Task: estimate the PBEsol result for MnCoP (Pnma).
Answer: E_f -0.72 eV/atom

Task: estimate the PET-OMat-S+D3(BJ) (machine-learned potential) result for Al3Ga3As4Sb2 (Cm).
Answer: E_f -0.24 eV/atom

Q: What does optB88-vdW give for ordered Sn0.5Ge0.5Se0.5Te0.25S0.25 (Pm)?
A: The E_f is -0.34 eV/atom.

Task: estimate the r2SCAN result for HfZrTi4N6 (Pm) (remark: doubtful: it includes the strain energy of another functional's geometry).
Answer: E_f -1.93 eV/atom

Task: estimate the PBEsol result for MgO (Fm-3m).
Answer: E_f -2.77 eV/atom
Experimentally, it has a formation enthalpy of -601.6 kJ/mol (298 K, microcrystal).

Q: What does r2SCAN+rVV10 give for Te5Se (C2) (remark: doubtful: it includes the strain energy of another functional's geometry)?
A: The E_f is 0.00 eV/atom.

Task: estimate the PBEsol result for Cd3ZnTe4 (P-43m).
Answer: E_f -0.38 eV/atom

Q: What does PBE+D3(BJ) give for Hf2TiSe6 (C2/m)?
A: The E_f is -1.25 eV/atom.

Q: What does PBE+D3 give for Ag2LiCl2Br (P3m1) (remark: doubtful: it includes the strain energy of another functional's geometry)?
A: The E_f is -1.03 eV/atom.

Task: estimate the r2SCAN+D3(BJ) result for ilmenite-type calcium stannate (remark: doubtful: it includes the strain energy of another functional's geometry).
Answer: E_f -2.53 eV/atom

Q: What does optB88-vdW give for ordered GeZr0.5Ti0.5O4 (P2/m) (remark: doubtful: it includes the strain energy of another functional's geometry)?
A: The E_f is -2.65 eV/atom.

Q: What does PBEsol give for Zr3Al (P6_3/mmc)?
A: The E_f is -0.30 eV/atom.

Task: estimate the r2SCAN result for Na4Ag3AuTe2Se2 (Fmm2).
Answer: E_f -0.65 eV/atom

Task: estimate the PET-OMat-S (machine-learned potential) result for ordered Zn0.25Hg0.75S (P-43m).
Answer: E_f -0.29 eV/atom

Q: What does r2SCAN+rVV10 give for ordered Hf0.5Ti0.5SeTe (Pm) (remark: doubtful: it includes the strain energy of another functional's geometry)?
A: The E_f is -1.15 eV/atom.

Task: estimate the PBEsol result for B6AsN5 (P31m).
Answer: E_f -0.70 eV/atom

Task: estimate the LDA result for YSc5N6 (P-3m1) (remark: doubtful: it includes the strain energy of another functional's geometry).
Answer: E_f -2.31 eV/atom

Q: What does PBEsol give for Cu3Zr2Zn (P-3m1)?
A: The E_f is -0.16 eV/atom.

Q: What does PET-OMat-S (machine-learned potential) give for Pt3Cd (Pm-3m)?
A: The E_f is -0.18 eV/atom.

Q: What does WC give for ordered MgIn2Sb0.5As0.5 (Cc)?
A: The E_f is -0.11 eV/atom.

Q: What does PBEsol give for ordered LaBr0.5Cl2.5 (Pm)?
A: The E_f is -2.46 eV/atom.

Task: estimate the r2SCAN+D3(BJ) result for ordered Ta0.5Nb0.5WS0.5Se3.5 (Pm).
Answer: E_f -0.81 eV/atom

Q: What does RPBE give for double perovskite Sr2AlTaO6 (Fm-3m) (remark: doubtful: it includes the strain energy of another functional's geometry)?
A: The E_f is -2.83 eV/atom.

Task: estimate the r2SCAN result for HfTiZrNbO8 (P2) (remark: doubtful: it includes the strain energy of another functional's geometry).
Answer: E_f -3.36 eV/atom